Formula	Case	Theory	Remark	Result
a-HfO2 with each replaced O exchanged for 2 F, 10.0 per nm², starting from the bare surface	recoil ejection of HfF from the surface, one trajectory at a recoil energy of 18.36 eV, collective outward-normal kick to HfF including bridging ligands, 3 Hf-O, 2 Hf-F and 1 F-Hf surface bonds, Hf 3.39 Å below the highest atom, 1.19 nm² cell, 0 K, departing species defined as the kicked atoms and any ligands hanging on them, excluding any that split off	r2SCAN molecular dynamics	may be off, as the trajectory didn't conserve energy well; a learned potential made the glass	kinetic energy of the departing fragment along the normal (at 13.82 fs) 16.14 eV; kinetic energy of the departing fragment along the normal (at 25.42 fs) 12.93 eV; kinetic energy of the departing fragment along the normal (at 41.31 fs) 9.14 eV; kinetic energy of the departing fragment along the normal (at 60.59 fs) 6.52 eV; kinetic energy of the departing fragment along the normal (at 80.94 fs) 5.97 eV; kinetic energy of the departing fragment along the normal (at 102.47 fs) 4.18 eV
monolayer MoS2 with an areal density of 2.9 nm⁻² of Cl substituted on the S sublattice	recoil ejection of MoCl from the surface, one trajectory at a recoil energy of 14.76 eV, collective outward-normal kick to MoCl including bridging ligands, 4 Mo-S, 1 Mo-Cl and 2 Cl-Mo surface bonds, Mo 1.90 Å below the highest atom, 1.40 nm² cell, 0 K, departing species defined as the kicked atoms and any ligands hanging on them, excluding any that split off	r2SCAN molecular dynamics	-	kinetic energy of the departing fragment along the normal (at 12.87 fs) 11.80 eV; kinetic energy of the departing fragment along the normal (at 25.24 fs) 7.77 eV; kinetic energy of the departing fragment along the normal (at 40.58 fs) 5.53 eV; kinetic energy of the departing fragment along the normal (at 60.83 fs) 4.70 eV; kinetic energy of the departing fragment along the normal (at 78.66 fs) 4.25 eV; kinetic energy of the departing fragment along the normal (at 100.09 fs) 3.41 eV
initially clean Al(111) surface with Cl at a coverage of 14.5 × 10¹⁴ cm⁻²	recoil ejection of Al2Cl6 from the surface, kick along the outward normal to the group Al2Cl6 as a whole, which has 1 Al-Cl bond to the surface and whose Al lies 1.21 Å below the highest atom, 0.83 nm² cell at 0 K, one trajectory after a recoil of 4.544 eV, the departing fragment being the kicked atoms with any ligands that hung on them, less any that have broken away	r2SCAN molecular dynamics	the fragment may still share charge with the slab where its flight was stopped	kinetic energy of the departing fragment along the normal (at 268.88 fs) 1.63 eV; kinetic energy of the departing fragment along the normal (at 315.63 fs) 1.39 eV; kinetic energy of the departing fragment along the normal (at 366.27 fs) 1.24 eV
a-Si2N2O with surface densities of 1.7 NH2, 3.4 OH and 3.4 NH per nm²	recoil ejection of Si(OH) from the surface, 21.47 eV recoil of Si(OH) as a whole along the outward surface normal, 1 Si-O and 2 Si-N bonds to the surface, Si 2.26 Å below the highest atom, 1.18 nm² cell, 0 K, single trajectory, departing fragment = kicked atoms plus any ligands still attached, minus any atoms that broke away	r2SCAN molecular dynamics	a learned potential made the glass	kinetic energy of the departing fragment along the normal (at 67.68 fs) 1.48 eV; kinetic energy of the departing fragment along the normal (at 87.48 fs) 2.09 eV; kinetic energy of the departing fragment along the normal (at 105.2 fs) 1.23 eV; kinetic energy of the departing fragment along the normal (at 126.77 fs) 1.60 eV
a-SiO2 with OH (reconstructed) + 2.8 HF nm⁻²	recoil ejection of SiF2 from the surface, 20.83 eV recoil of SiF2 as a whole along the outward surface normal, 2 Si-O bonds to the surface, Si 3.09 Å below the highest atom, 1.45 nm² cell, 0 K, single trajectory, departing fragment = kicked atoms plus any ligands still attached, minus any atoms that broke away	r2SCAN molecular dynamics	a learned potential made the glass	kinetic energy of the departing fragment along the normal (at 105.17 fs) 0.07 eV